Within PBE+D3(BJ), Sn3S5Se (Cm, #8) is found to have an average volume per atom of 23.1 Å^3/atom.